Computed values

compound	space group	method	calculated fundamental gap including spin–orbit effects [eV]
tetragonal Mg5PdAu4	P4/mmm	r²SCAN	0.00
InAlSe2	I4/mcm	HSE06	0.00